DFT results

Within r2SCAN+rVV10 shifted to the HSE06 gap, RbCuMgCl6 [C2] is found to have an absorption coefficient at 589 nm from direct transitions of 48 per μm.
Within r2SCAN+rVV10 shifted to the HSE06 gap, C38H36 [P-1] is found to have an absorption coefficient at 589 nm from direct transitions of 0.00 per μm and a maximum theoretical PV efficiency for a 0.5-micrometer-thick absorber (direct absorption only) of 6.9 %.
Cs4CdBi2 [R-3m] was studied in r2SCAN shifted to the HSE06 gap with spin–orbit coupling, where its absorption coefficient at 589 nm from direct transitions equals 20 per μm.
Within r2SCAN+rVV10 shifted to the HSE06 gap, CsNiThSe3 [P-1] is found to have an absorption coefficient at 589 nm from direct transitions of 9.6 per μm.
AgClF [C2/c] was studied in r2SCAN shifted to the HSE06 gap, where its absorption coefficient at 589 nm from direct transitions equals 94 per μm.
YBiOSe2 [P4/nmm] was studied in r2SCAN+rVV10 shifted to the HSE06 gap, where its absorption coefficient at 589 nm from direct transitions equals 62 per μm.
Mn3O2F4 [P-1] was studied in r2SCAN+U shifted to the HSE06 gap, where its absorption coefficient at 589 nm from direct transitions equals 21 per μm.
BaSrZnN2 [I4mm] was studied in r2SCAN shifted to the HSE06 gap, where its absorption coefficient at 589 nm from direct transitions equals 6.6 per μm.
Sn3Te2Cl2 [C2/m] was studied in r2SCAN+rVV10 shifted to the HSE06 gap, where its absorption coefficient at 589 nm from direct transitions equals 28 per μm.
Within r2SCAN shifted to the HSE06 gap, Yb2MgRuO6 [R-3] is found to have an absorption coefficient at 589 nm from direct transitions of 0.00 per μm.
Within r2SCAN+rVV10 shifted to the HSE06 gap, C26H12N4S2 [P-1] is found to have an absorption coefficient at 589 nm from direct transitions of 42 per μm.
Within r2SCAN shifted to the HSE06 gap, Ag2CrV2S6 [C2/m] is found to have an absorption coefficient at 589 nm from direct transitions of 13 per μm.
Within r2SCAN+rVV10 shifted to the HSE06 gap, C14H15BrClN3O3 [P-1] is found to have an absorption coefficient at 589 nm from direct transitions of 5.6 per μm.
NaICl3 [C2/m] was studied in r2SCAN+rVV10 shifted to the HSE06 gap, where its absorption coefficient at 589 nm from direct transitions equals 2.4 per μm.
FePdTeO6 [P42nm] was studied in r2SCAN+U shifted to the HSE06 gap, where its absorption coefficient at 589 nm from direct transitions equals 50 per μm.
Within r2SCAN shifted to the HSE06 gap, KPb2CuF8 [P-1] is found to have an absorption coefficient at 589 nm from direct transitions of 8.0 per μm.
Within r2SCAN+rVV10 shifted to the HSE06 gap, ZrVAt6 [P-31m] is found to have an absorption coefficient at 589 nm from direct transitions of 7.6 per μm.
Within r2SCAN+U shifted to the HSE06 gap, SrCeVO4 [I4mm] is found to have an absorption coefficient at 589 nm from direct transitions of 0.11 per μm and a maximum theoretical PV efficiency for a 0.5-micrometer-thick absorber (direct absorption only) of 4.5 %.
Within r2SCAN+rVV10 shifted to the HSE06 gap, AgPS4 [P-1] is found to have an absorption coefficient at 589 nm from direct transitions of 18 per μm.
Within r2SCAN+rVV10 shifted to the HSE06 gap, C32H32N2O4S4 [P-1] is found to have an absorption coefficient at 589 nm from direct transitions of 21 per μm.
Within r2SCAN+rVV10 shifted to the HSE06 gap, GeTeBr [C2/m] is found to have an absorption coefficient at 589 nm from direct transitions of 23 per μm.
Cs2CuICl6 [I4/mmm] was studied in r2SCAN+rVV10 shifted to the HSE06 gap, where its absorption coefficient at 589 nm from direct transitions equals 27 per μm.
C9H6EuN3O7 [P-1] was studied in r2SCAN+rVV10 shifted to the HSE06 gap, where its absorption coefficient at 589 nm from direct transitions equals 16 per μm.
Within r2SCAN+rVV10 shifted to the HSE06 gap, Ag2PuBr8 [C2/m] is found to have an absorption coefficient at 589 nm from direct transitions of 7.0 per μm.